First-principles data

1. otherwise clean Si(001)-2x1 strained in plane by −3.0%, reaction H* + H* → H2(g) (recombinative desorption) at neighbouring atoms of two dimers in one row (Si-H and Si-H), 2.22 nm² simulation cell: transition-state theory on rev-vdW-DF2//r2SCAN+rVV10 (remark: r2SCAN+rVV10 missed its lab check on barriers; a state with two lone dangling bonds may have a lower, spin-polarized form) log₁₀ of the first-order rate constant for barrier crossing at 400 °C, in s⁻¹ 1.7, log₁₀ of the first-order rate constant for barrier crossing at 600 °C, in s⁻¹ 4.4, log₁₀ of the first-order rate constant for barrier crossing at 800 °C, in s⁻¹ 6.1, log₁₀ of the first-order rate constant for barrier crossing at 1000 °C, in s⁻¹ 7.2
2. amorphous HfO2 with 6.7 OH per nm², reaction O-H* + Hf(NMe2)4 → O-Hf(NMe2)3* + HNMe2 (first ligand exchange), 1.19 nm² cell: transition-state theory on r2SCAN+rVV10 (remark: this method missed its lab check on barriers; a barrierless path may exist; a lower path may exist; one patch of a glass that a learned potential made) log10 of the surface reaction rate constant in s⁻¹, starting from the adsorbed state, at 100 °C 8.3, log10 of the surface reaction rate constant in s⁻¹, starting from the adsorbed state, at 200 °C 9.2, log10 of the surface reaction rate constant in s⁻¹, starting from the adsorbed state, at 300 °C 9.7, log10 of the surface reaction rate constant in s⁻¹, starting from the adsorbed state, at 400 °C 10.1
3. 2×1-reconstructed silicon (001) surface passivated with hydrogen, reaction GeCl2(g) + H* → GeHCl2* (insertion in a surface bond) at a surface Ge atom next to Ge, computational cell spanning 2.36 nm^2: transition-state theory on HSE06-D3(BJ)//r2SCAN+rVV10 with a CCSD(T) cluster correction (remark: not checked against measurements) base-10 logarithm of the forward reaction rate constant (s⁻¹) from the adsorbed complex at 800 °C 6.9, base-10 logarithm of the forward reaction rate constant (s⁻¹) from the adsorbed complex at 1000 °C 7.8
4. 4H-SiC(000-1) with bilayer-height steps and H termination away from the reaction site, reaction CH3* + H* → CH4(g) (recombinative desorption) at an atom of a step's edge and the lower terrace's nearest (Si-CH3 and C-H), 2.62 nm² simulation cell: transition-state theory on RPBE//r2SCAN+rVV10 (remark: r2SCAN+rVV10 missed its lab check on barriers; a state with two lone dangling bonds may have a lower, spin-polarized form) log₁₀ of the first-order rate constant for barrier crossing at 1100 °C, in s⁻¹ 2.6, log₁₀ of the first-order rate constant for barrier crossing at 1350 °C, in s⁻¹ 4.3, log₁₀ of the first-order rate constant for barrier crossing at 1600 °C, in s⁻¹ 5.6
5. α-cristobalite SiO2(101) with single silanols (one OH per surface Si) at 4.9 per nm², reaction Zn-O-H* + HfCl4 → Zn-O-HfCl3* + HCl (next cycle's ligand exchange; following O-H* + ZnMe2 → O-ZnMe* + CH4 and then O-ZnMe* + H2O → O-Zn(OH)* + CH4; the grafted Zn is bonded to one O and one OH of the surface), 1.63 nm² simulation cell: transition-state theory on rev-vdW-DF2//r2SCAN+rVV10 (remark: r2SCAN+rVV10 missed its lab check on barriers; the products lie above the transition state) log10 of the surface reaction rate constant in s⁻¹, starting from the adsorbed state, at 100 °C -1.7, log10 of the surface reaction rate constant in s⁻¹, starting from the adsorbed state, at 200 °C 1.5, log10 of the surface reaction rate constant in s⁻¹, starting from the adsorbed state, at 300 °C 3.6, log10 of the surface reaction rate constant in s⁻¹, starting from the adsorbed state, at 400 °C 5.0
6. uncovered Rh(111) surface, reaction H2O → OH* + H* (dissociative adsorption), 0.99 nm² simulation cell: transition-state theory on r2SCAN+rVV10 (remark: this method missed its lab check on barriers; r2SCAN+rVV10's magnetism here may be an artefact) log10 of the surface reaction rate constant in s⁻¹, starting from the adsorbed state, at 300 °C 5.5, log10 of the surface reaction rate constant in s⁻¹, starting from the adsorbed state, at 400 °C 6.5
7. 2×1-reconstructed Ge(001), otherwise H-terminated, reaction Si2H5* → SiH* + SiH4(g) (elimination from an adsorbed fragment; the group's SiH3 leaves with one of its own H atoms) at the two atoms of one dimer (Ge-Si2H5 and Ge-H), 2.56 nm² simulation cell: transition-state theory on ωB97M-V//r2SCAN+rVV10 with a CCSD(T) cluster correction (remark: not checked against measurements; the products lie above the transition state) log10 of the rate coefficient in s⁻¹ for crossing the barrier from the path's starting point at 300 °C -2.8, log10 of the rate coefficient in s⁻¹ for crossing the barrier from the path's starting point at 400 °C -0.4, log10 of the rate coefficient in s⁻¹ for crossing the barrier from the path's starting point at 500 °C 1.4
8. CaF2(111) surface, ligand transfer F* + Si(CH3)4 → CH3* + SiF(CH3)3, which hands CH3 to a top Ca atom (originally bonded to 7 F), in-plane supercell area: 1.52 nm2: transition-state theory on r2SCAN+rVV10 (remark: this method missed its lab check on barriers; a lower path may exist) log10 of the surface reaction rate constant in s⁻¹ at 150 °C, from the adsorbed state -16.7, log10 of the surface reaction rate constant in s⁻¹ at 250 °C, from the adsorbed state -11.0, log10 of the surface reaction rate constant in s⁻¹ at 350 °C, from the adsorbed state -7.2
9. otherwise uncovered (110) surface of InP, reaction C2H5* → H* + C2H4(g) (β-hydride elimination; the group's β H atom goes to a surface P atom that is bonded to its site) at two bonded surface atoms (In-C2H5 and bare P), 1.47 nm² simulation cell: transition-state theory on RPBE//r2SCAN+rVV10 (remark: not checked against measurements; the reference surface relaxed to a lower form) log₁₀ of the first-order rate constant for barrier crossing at 400 °C, in s⁻¹ 5.3, log₁₀ of the first-order rate constant for barrier crossing at 550 °C, in s⁻¹ 6.7, log₁₀ of the first-order rate constant for barrier crossing at 700 °C, in s⁻¹ 7.6
10. β-Si3N4(0001) with a mixed termination of 6.0 OH nm⁻² and 6.0 NH nm⁻², etch step (*N)SiF3 + HF(g) + HF(g) → *NH + HF(g) + SiF4(g) (HF breaking the last Si-N back bond, with a second HF as the proton's relay; once the site has reacted with 2 HF), lateral cell size: 1.50 nm²: transition-state theory on HSE06-D3(BJ)//r2SCAN+rVV10 (remark: r2SCAN+rVV10 missed its lab check on barriers; the surface is metastable, as it has a lower form) log10 k (k in s⁻¹, reaction from the adsorbed state, 25 °C) -14.7, log10 k (k in s⁻¹, reaction from the adsorbed state, 250 °C) -3.4, log10 k (k in s⁻¹, reaction from the adsorbed state, 600 °C) 2.6
11. amorphous AlF3, ligand transfer F* + Si(CH3)4 → CH3* + SiF(CH3)3, which hands CH3 to a top Al atom (originally bonded to 5 F), 1.39 nm² cell: transition-state theory on rev-vdW-DF2//r2SCAN+rVV10 (remark: r2SCAN+rVV10 missed its lab check on barriers; a lower path may exist; one site of one small amorphous model) log10 of the surface reaction rate constant in s⁻¹ at 150 °C, from the adsorbed state -10.0, log10 of the surface reaction rate constant in s⁻¹ at 250 °C, from the adsorbed state -5.8, log10 of the surface reaction rate constant in s⁻¹ at 350 °C, from the adsorbed state -3.0
12. bare InAs(110), reaction HfCl4 → HfCl3* + Cl* (dissociative adsorption), 1.57 nm² cell: transition-state theory on r2SCAN+rVV10 (remark: this method missed its lab check on barriers) log10 of the surface reaction rate constant in s⁻¹, starting from the adsorbed state, at 100 °C 5.4, log10 of the surface reaction rate constant in s⁻¹, starting from the adsorbed state, at 200 °C 7.0, log10 of the surface reaction rate constant in s⁻¹, starting from the adsorbed state, at 300 °C 8.0, log10 of the surface reaction rate constant in s⁻¹, starting from the adsorbed state, at 400 °C 8.7